DFT results

1. WTaTe<sub>4</sub> in P-6m2, antimony dopant on a tungsten site, sublattice concentration 1/4: DFT (LDA) average DOS within approximately ±0.4 eV of the Fermi level 0.603 states/eV per atom